Calculations on TaRuCo (space group P63/mmc) (+1.5% uniaxial strain parallel to [0001]) with HSE06 yield a DOS within ~0.2 eV of EF of 0.367 states/eV per atom, an energy relative to the unstrained structure of 4.034 meV per atom and a longitudinal stress in uniaxial tension (+) or compression (−) of 6.123 GPa. With PBEsol, we obtain for MgAlIn2 (space group I-4m2) a C13 of 42.07 GPa, a C33 of 68.99 GPa, a C44 of 11.88 GPa, a Poisson's ratio νH in the Hill approximation of 0.379, an aggregate compressional wave velocity VP of 3.540 km/s and an aggregate shear-wave velocity VS of 1.561 km/s. With MACE-MPA-0 (machine-learned potential), we obtain for HfCuSn (space group P63mc) (-2% uniaxial strain along [1-100]) (remark: without LO-TO splitting) a maximum zone-center phonon frequency (no LO-TO splitting) of 217 cm⁻¹. With r2SCAN, we obtain for Ca4Mg2SbAsBi2 (space group Cm) a mean atomic volume of 29.2 Å3/atom. With BEEF-vdW, we obtain for Sr2PdPtGe6 (space group Amm2) (remark: doubtful: it includes the strain energy of another functional's geometry) an E_form of -0.52 eV atom⁻¹. Calculations on TiPd4 (space group I4/m) with r2SCAN yield a mean atomic volume of 14.9 Å3/atom. With LDA, we obtain for Mg2Nb2O7 (space group C2/m) an E_form of -3.01 eV atom⁻¹. With r²SCAN+rVV10, we obtain for CrCo2Al (space group I4/mmm) a mean atomic volume of 11.3 Å3/atom.